{"compound": "ZrSiO4", "space_group": "I4_1/amd", "system": "H_i-V_Zr, charge -1", "method": "r2SCAN", "remark": "such values missed their lab check", "initial-state Si 2p binding-energy shift from the perfect crystal (one atom 2.8 Å from the defect's centre) [eV]": -0.72, "initial-state O 1s binding-energy shift from the perfect crystal (one atom 2.8 Å from the defect's centre) [eV]": -1.37, "initial-state O 1s binding-energy shift from the perfect crystal (one atom 2.9 Å from the defect's centre) [eV]": 2.28, "initial-state Si 2p binding-energy shift from the perfect crystal (one atom 3.0 Å from the defect's centre) [eV]": 0.02, "initial-state Si 2p binding-energy shift from the perfect crystal (one atom 3.3 Å from the defect's centre) [eV]": -0.06, "initial-state O 1s binding-energy shift from the perfect crystal (one atom 3.5 Å from the defect's centre) [eV]": -0.36}
{"compound": "4H-SiC", "system": "O_i-Sc_Si, 4H polytype, charge -3, on the Si site with 4 C at 1.88 to 1.89 Å", "method": "r2SCAN", "remark": "such values missed their lab check", "initial-state Si 2p binding-energy shift from the perfect crystal (mean over 2 atoms 3.3 Å from the defect's centre) [eV]": -1.27, "initial-state C 1s binding-energy shift from the perfect crystal (one atom 3.5 Å from the defect's centre) [eV]": -0.79, "initial-state Si 2p binding-energy shift from the perfect crystal (one atom 3.9 Å from the defect's centre) [eV]": -1.06, "initial-state C 1s binding-energy shift from the perfect crystal (one atom 4.1 Å from the defect's centre) [eV]": -1.29}